Computed values

OFR2 run on MgZr4Zn (space group P4/mmm), Ti substituting for Zr (next to 4 Mg and 8 Zr), 1 in 16 (remark: doubtful: it includes the strain energy of another functional's geometry) finished: substitution energy = 0.3 eV
revTPSS run on tungstenite (WS2) (space group P63/mmc), Ir_{W}, 1 in 8 (remark: doubtful: it includes the strain energy of another functional's geometry) finished: substitution energy = 4.0 eV
BEEF-vdW run on monoclinic Fe4CoPt3 (space group C2/m), Cu_{Pt} (next to 4 Co and 8 Fe), 1 in 12 finished: substitution energy = 0.8 eV
r2SCAN+rVV10+SOC run on cubic ZrNi4Ag (space group F-43m), Au_{Ag}, 1 in 4 finished: substitution energy = -0.7 eV
r2SCAN+rVV10 run on CdZnTe2 (space group P-4m2), Mn substituting for Zn, 1 in 8 finished: substitution energy = -0.1 eV
SG4 run on tetragonal HgZnSn2Sb4 (space group I-4), In_{Sn} (site 2 of 2), 1 in 8 finished: substitution energy = 0.0 eV
MS-B86bl run on monoclinic CaGa4O7 (space group C2/c), S_{O} (site 1 of 4), 1 in 14 (remark: doubtful: it includes the strain energy of another functional's geometry) finished: substitution energy = 2.8 eV
PBEsol run on AlB2-type TiB2, Ir_{Ti}, 1 in 8 finished: substitution energy = 4.7 eV
r2SCAN run on B-Ta2O5, Ce_{Ta}, 1 in 12 finished: substitution energy = 2.2 eV
r2SCAN+rVV10 run on monoclinic Hf4RhPd3 (space group Pm), Zn_{Pd} (site 2 of 3), 1 in 12 (remark: doubtful: it includes the strain energy of another functional's geometry) finished: substitution energy = 1.2 eV
OFR2 run on chalcopyrite CuAlTe2, Zn_{Cu}, 1 in 8 (remark: doubtful: it includes the strain energy of another functional's geometry) finished: substitution energy = 1.0 eV
HSE06 run on tetragonal Rb2ZnGeSe4 (space group I-42m), Li_{Zn}, 1 in 4 finished: substitution energy = 0.9 eV